First-principles data

compound  symmetry  functional  result
alpha-PbO  P4/nmm  the study of doping limits (r2SCAN+rVV10, against HSE06's band edges)  p-type doping limit above the VBM 0.04 eV; n-type doping limit below the conduction band minimum -0.59 eV
LiAgMgZn₃Al₂O₈  #3  the study of doping limits (r2SCAN, against HSE06's band edges)  p-type doping limit above the VBM 1.25 eV; n-type doping limit below the conduction band minimum 1.15 eV; lower of the two doping limits, each measured into the gap from its band edge 1.15 eV
LiCuP2S6  P42/m  the study of doping limits (r2SCAN, against HSE06's band edges)  p-type doping limit above the VBM 0.08 eV; n-type doping limit below the conduction band minimum 1.28 eV
CdZn₃S₄  #121  the study of doping limits (r2SCAN+rVV10, against HSE06's band edges)  p-type doping limit above the VBM -0.25 eV; n-type doping limit below the conduction band minimum 0.00 eV
In3TeSe2  P63cm  the study of doping limits (r2SCAN+rVV10, against HSE06's band edges)  p-type doping limit above the VBM -0.50 eV
HfMo₃O₈  #156  the study of doping limits (r2SCAN, against HSE06's band edges)  p-type doping limit above the VBM 0.14 eV; n-type doping limit below the conduction band minimum -0.85 eV
Hg₄SeS₃  #215  the study of doping limits (r2SCAN, against HSE06's band edges)  p-type doping limit above the VBM 0.09 eV; n-type doping limit below the conduction band minimum -1.14 eV
ZnO  P42/mnm  the study of doping limits (r2SCAN, against HSE06's band edges)  p-type doping limit above the VBM 0.30 eV; n-type doping limit below the conduction band minimum -1.79 eV
BiSbSeS₂  #62  the study of doping limits (r2SCAN+rVV10, against HSE06's band edges)  p-type doping limit above the VBM 0.48 eV; n-type doping limit below the conduction band minimum 0.20 eV
Na₂GeSe₃  #14  the study of doping limits (r2SCAN+rVV10, against HSE06's band edges)  p-type doping limit above the VBM 0.33 eV; n-type doping limit below the conduction band minimum 0.82 eV; lower of the two doping limits, each measured into the gap from its band edge 0.33 eV
SnGe₂Si  #122  the study of doping limits (r2SCAN, against HSE06's band edges)  p-type doping limit above the VBM -1.38 eV; n-type doping limit below the conduction band minimum -0.33 eV
Ca₄Al₂Sb₂Se₃  #166  the study of doping limits (r2SCAN, against HSE06's band edges)  p-type doping limit above the VBM -0.41 eV; n-type doping limit below the conduction band minimum 0.39 eV